With PBEsol, we obtain for CdZn3O4 (Cm) (-2% biaxial strain in the (100) plane) (remark: doubtful: the gap is so narrow that the bands may be inverted) a hole eff. mass (directional harmonic avg.) of 0.178 m₀. Calculations on ordered InTe0.25Se0.375S0.375 (P3m1) with r2SCAN+rVV10 yield a hole eff. mass (directional harmonic avg.) of 0.278 m₀. In the lab, unstrained Si (Fd-3m) shows a hole mass of 0.537 m_e. With rSCAN, we obtain for 4H-silicon (P63/mmc) ((11-20) biaxial strain, ε = +1%) a hole eff. mass (directional harmonic avg.) of 0.263 m₀. With mBJ, we obtain for ordered Mg0.4Cd0.2Zn0.4O (R3m) (+1.5% uniaxial strain parallel to [0001]) a hole eff. mass (directional harmonic avg.) of 1.397 m₀. With WC, we obtain for cubic PbTiO3 (Pm-3m) (at 8 GPa) a hole eff. mass (directional harmonic avg.) of 0.394 m₀. With LAK, we obtain for PbTiBa2O6 (Amm2) (remark: doubtful) a hole eff. mass (directional harmonic avg.) of 1.387 m₀. With PBEsol, we obtain for Cd5LiO3F5 (R3m) ((0001) biaxial strain, ε = -0.5%) (remark: doubtful) a hole eff. mass (directional harmonic avg.) of 1.739 m₀. With PBEsol, we obtain for cubic perovskite cesium tin fluoride a hole eff. mass (directional harmonic avg.) of 0.205 m₀. With PBEsol, we obtain for β-Si3N4 (P63/m) (-1% biaxial strain in the (0001) plane) a hole eff. mass (directional harmonic avg.) of 0.970 m₀, a strain energy Es of 3.756 meV/atom and a mean in-plane normal stress in the tension-positive convention of -5.620 GPa. Calculations on SnO2 (P42/nmc) with r²SCAN (remark: doubtful: two programs disagree under PBEsol) yield a hole eff. mass (directional harmonic avg.) of 1.079 m₀. With PBE, we obtain for SnSi4C5 (R3m) (+1.6% uniaxial strain along [0001]) a hole eff. mass (directional harmonic avg.) of 0.597 m₀, a strain energy Es of 4.142 meV/atom and a σ (uniaxial, tension positive) of 7.180 GPa. Calculations on GaInO3 (Cm) with PBE yield a hole eff. mass (directional harmonic avg.) of 1.918 m₀. With PBE, we obtain for ordered Sc0.5Al0.5YN2 (P-42m) a hole eff. mass (directional harmonic avg.) of 1.318 m₀, a G_Hill of 37.76 GPa, a polycrystalline Young's modulus (Hill) of 103.3 GPa, a C11 of 171.7 GPa and a C12 of 110.0 GPa. With LAK, we obtain for HfGeSi2O8 (I-4m2) (-3% equibiaxial strain in (001), other strain components zero) a hole eff. mass (directional harmonic avg.) of 1.830 m₀. Calculations on RbCsSiBrI5 (Imm2) ((001) biaxial strain, ε = +1.6%) with PBE (remark: doubtful) yield a hole eff. mass (directional harmonic avg.) of 0.942 m₀. Calculations on Sr3PbTi2O9 (P4/mmm) with LDA yield a hole eff. mass (directional harmonic avg.) of 0.576 m₀. Calculations on hexagonal boron nitride (-2.4% uniaxial strain parallel to [11-20]) with revPBE (remark: doubtful) yield a hole eff. mass (directional harmonic avg.) of 0.917 m₀. With r2SCAN+D4, we obtain for CdI2 (P42/nmc) (on the lattice of HgI2) a hole eff. mass (directional harmonic avg.) of 0.741 m₀. With PBE, we obtain for Ge2OF5 (C2/m) (remark: doubtful) a hole eff. mass (directional harmonic avg.) of 2.190 m₀. With PBEsol, we obtain for Au2GeO2 (C2/c) a hole eff. mass (directional harmonic avg.) of 0.338 m₀. Calculations on GaAlBP3 (C2221) with PW91 yield a hole eff. mass (directional harmonic avg.) of 0.316 m₀. In the lab, TiO2 (anatase, I41/amd) shows a hole mass of 0.8 m_e (298 K). Calculations on TiO2 (titanium dioxide) (P6222) with mBJ (remark: doubtful) yield a hole eff. mass (directional harmonic avg.) of 2.342 m₀. With PBE, we obtain for ordered Li4Si0.5Ge0.5O4 (Amm2) (-1.6% uniaxial strain parallel to [010]) (remark: doubtful) a hole eff. mass (directional harmonic avg.) of 2.232 m₀. With LDA, we obtain for cubic cesium tin bromide ((110) biaxial strain, ε = +1%) (remark: doubtful: the gap is so narrow that the bands may be inverted) a hole eff. mass (directional harmonic avg.) of 0.031 m₀. With LAK, we obtain for Ta2O5 (tantala) (Cm) (sheared by +1.5% between the [001] and [010] axes) a hole eff. mass (directional harmonic avg.) of 2.317 m₀. Calculations on PbFCl-type SrFBr with WC (remark: doubtful) yield a hole eff. mass (directional harmonic avg.) of 1.103 m₀. Calculations on layered lithium niobite ((0001) biaxial strain, ε = +2%) with PBEsol yield a hole eff. mass (directional harmonic avg.) of 0.582 m₀, a strain energy Es of 11.79 meV/atom and a mean in-plane normal stress in the tension-positive convention of 10.22 GPa. Calculations on ordered Cd0.5Zn0.5S0.75Se0.25 (R3m) (+3% strain along [0001], no Poisson relaxation) with PBEsol (remark: doubtful: the gap is so narrow that the bands may be inverted) yield a hole eff. mass (directional harmonic avg.) of 0.243 m₀. Calculations on ScInO3 (R3c) (+0.75% biaxial strain in the (10-10) plane) with TPSS yield a hole eff. mass (directional harmonic avg.) of 1.881 m₀. Calculations on a 2D slab of ordered W0.5Mo0.5Te2 with r²SCAN yield a hole eff. mass (directional harmonic avg.) of 0.491 m₀. Calculations on HfSc2BaO6 (R32) with r2SCAN+rVV10 (remark: doubtful) yield a hole eff. mass (directional harmonic avg.) of 0.965 m₀. With PBE, we obtain for a sheet of BiSbI6 (-1% uniaxial strain along a shortest lattice vector) (remark: doubtful) a hole eff. mass (directional harmonic avg.) of 2.408 m₀.